LaRhPdSi2 [No. 119], neutral Si(i), 25 atoms per supercell by r2SCAN -> density of electronic states g(E) within roughly 0.4 eV on either side of the Fermi level 0.507 states/eV per atom